DFT results

When N(CH$_3$)$_4$⁺-assisted Ge–Si cleavage by aqueous OH⁻ in the GeH$_3$-SiH$_3$ model of SiGe (reactants plus 3 explicit H2O, preformed etchant complex conc. 1 M, direct non-adduct route) is calculated with ωB97M-V/SMD//B3LYP-D4 (remark: this method missed its lab check; ωB97M-V's barriers for Ge and SiGe are far above those from measured etch rates), the gas-phase electronic part of the Gibbs energy barrier at 25 °C is 34.8 kJ/mol, the continuum solvation part of the Gibbs energy barrier at 25 °C is 31.6 kJ/mol, the zero-point part of the Gibbs energy barrier at 25 °C is -5.6 kJ/mol, the thermal enthalpy part of the Gibbs energy barrier at 25 °C is 1.1 kJ/mol and the entropic (-TΔS) part of the Gibbs energy barrier at 25 °C is 46.4 kJ/mol.

We ran LAK on r2SCAN geometries on an O atom (bonded to 3 Ga; 3.16 Å from the defect) at interstitial H (charge -1; as a hydroxyl; nearest metals Ga at 2.6 Å, In at 2.7 Å, Ga at 2.8 Å, Ga at 2.9 Å and Ga at 3.2 Å) in amorphous indium-gallium oxide (1:5 In:Ga) (remark: such values missed their lab check; a learned potential made the glass; metals trap two of the electrons, and in HSE06 such forms are almost never as stable as charge +1; includes a lasting rearrangement of the glass) and found that its quadrupole coupling C_Q of ¹⁷O is 5.18 MHz.

We ran DD-RSH-CAM on interstitial Cl in InAlP2 in P-4m2 (remark: a lower state may be missing; this method missed its lab check) and found that its highest stable charge is 1 e and its lowest stable charge is -1 e.

We ran r2SCAN on iridium on the aluminum site ($\mathrm{Ir_{Al}}$) in wurtzite AlN (total spin moment of 2 μB in the 0 charge state and 3 μB in the -1 charge state) (remark: from an extrapolated curve; such barriers missed their lab check, and real ones can be far lower) and found that its classical capture barrier from the configuration-coordinate curves (hole capture at charge -1) is 1.14 eV.